First-principles data

Q: What does GGA-PBEsol give for cubic Ti3AlN4 (Pm-3m)?
A: The bulk modulus is 286 GPa.